DFT results

formula; case; method; remark; result
elementary step SiH3N(CH3)2(ads) → SiH2N(CH3)2(ads) + H(ads) on CsCl-structured RuSi(110) terminated by both Ru and Si, at a trimethylenemethane precoverage of 2.1 nm⁻²; 0.97 nm² cell, tmm: trimethylenemethane; r2SCAN+rVV10//rev-vdW-DF2; "the same calculation in rev-vdW-DF2 missed its lab check on clean surfaces' barriers; an adsorbed state may be short-lived; it may split as it lands"; E_a from the adsorbed reactant 0.43 eV
reaction NiCp(NO)* → Ni(Cp)* + NO* on Ni/Si-terminated NiSi(111) precovered with 1.9 (Cp) per nm²; A = 1.54 nm²; harmonic transition-state theory on RPBE//rev-vdW-DF2; may be too fast, as any rise to the separated fragments isn't counted; "base-10 logarithm of the forward reaction rate constant in s⁻¹ at 200 °C 9.4; base-10 logarithm of the forward reaction rate constant in s⁻¹ at 300 °C 10.0; base-10 logarithm of the forward reaction rate constant in s⁻¹ at 400 °C 10.4; log10(s_r) at 300 °C, with s_r the reactive sticking coefficient without blocking by the layer 0.0"